r2SCAN+rVV10 gives Cu1 Lu1 O2 (R-3m, no. 166) a volume of 14 Å^3/atom.
r2SCAN+rVV10 predicts that Cs2GeTe2S (P-1) has a mass density of 4.36 g/cm3 and a cohesive energy Ec of 3.20 eV atom⁻¹.
r2SCAN+rVV10 predicts that Be1 Cl4 Mg1 (I-4, no. 82) has a computed direct gap Eg^dir of 6.44 eV.
r2SCAN gives RbHgF3 (P21/m) an electronic part of the relative permittivity (εel) of 2.08, a frequency of the lowest Γ-point optical mode of -12 cm⁻¹ and a highest Γ-point phonon frequency including LO–TO splitting of 559 cm⁻¹.
r2SCAN+rVV10 predicts that Hg4BrF (I4mm) has a ΔEf of -0.4 eV atom⁻¹.
G0W0 from r2SCAN predicts that Br2 Cd7 Te6 (P-4m2, no. 115) (start: r²SCAN) has a minimum direct G0W0 band gap (r2SCAN starting point) of 1.94 eV and a lowest direct bandgap relative to the fundamental bandgap (one-shot GW from r2SCAN) of 0.00 eV.
r2SCAN+rVV10 predicts that Cl6 Cs2 K1 Y1 (Fm-3m, no. 225) has a volume of 34 Å^3/atom.
a calculation of effective masses (r2SCAN on HSE06's structure, without spin-orbit coupling) gives Mg2 O6 Sb1 Sc1 (R3, no. 146) an abs(Ev↑ − Ev↓) of 0.00 eV.
r2SCAN+rVV10 predicts that Al1 Cu1 Te2 (I-42d, no. 122) has a volume of 27 Å^3/atom.
r2SCAN+rVV10 predicts that NaNbS2 (P63/mmc) has a mass density of 4.23 g/cm3, a decomposition energy ΔEd (compound minus competing phases) of -61 meV atom⁻¹ and a cohesive energy Ec of 4.96 eV atom⁻¹.
AMSET in r2SCAN with spin-orbit coupling predicts that ilmenite-type CaSnO3 (temperature: 300, carriers: electrons, doping: 19) has an AMSET-calculated electron mobility μe at 300 K of 116 cm²/(V s), a Seebeck coefficient calculated with AMSET at 300 K and an electron concentration of 10¹⁹ cm⁻³ of -152 μV/K and a maximum n-type power factor at 300 K (AMSET) of 3.5 μW/(cm K²). In experiments on CaSnO3 (Pnma), the electron mobility is 42 cm²/(V s) (film, 3.3e+19 carriers per cm³, 298 K, La-doped n-type, epitaxial, maximum value).
r2SCAN+rVV10 predicts that CsRbCd2F6 (P4/mmm) (remark: without LO-TO splitting) has a top zone-centre optical mode of 452 cm⁻¹.